First-principles data

| Formula | Symmetry | Case | Theory | Remark | r2SCAN dissociative adsorption energy of CH4 (adjacent fragments) [eV] |
|---|---|---|---|---|---|
| orthorhombic YNiGe | Imm2 | (011) surface plane | DFT-r2SCAN | on the YNi side of (011), next to Ni and Y | -0.11 |
| tetragonal Hf2Ir2SnTe | P-4m2 | (112) surface plane | DFT-r2SCAN | on (112), next to Hf and Ir | -0.76 |
| hexagonal La3RuIr2In3 | P-62m | (10-10) surface plane | DFT-r2SCAN | on (10−10), nearest to Ir and La | -0.20 |
| ZrPtGa | P-62c | (11-22) surface | DFT-r2SCAN | on the Pt side of (11−22), nearest to Pt and Zr | -0.21 |
| cubic CeCu4Ag | F-43m | (111) surface plane | DFT-r2SCAN | on the Cu side of (111), nearest to Ce and Cu | 0.41 |
| KW5ReAsTe7 | P1 | (001) surface | DFT-r2SCAN | on the K side of (001), C next to Re, H to As and Re | 0.40 |
| Nd2O3 | R-3c | (01-12) surface | DFT-r2SCAN | on (01−12), C next to Nd, H to O | 0.40 |
| tetragonal SrMnGe | P4/nmm | (001) surface plane | DFT-r2SCAN | on (001), C next to Sr, H to Ge | 0.88 |